monoclinic SnGeCSi5 (space group #8) / LDA (remark: doubtful: the cell and its end members may not have kept one structure) / energy relative to the composition-weighted average of SnGe2Si5 and SnC2Si5 in their Cm forms 131.7 meV/atom